First-principles data

crystal & symmetry & theory & result \\
\hline
MoMnBr5 & C2/c & DFT-HSE06 & largest atomic spin magnetic moment 4.503 μ_B \\
C2 Ge2 Ta3 Ti1 & No. 156 & DFT-PBEsol & mean atomic volume 13.7 A^3/atom \\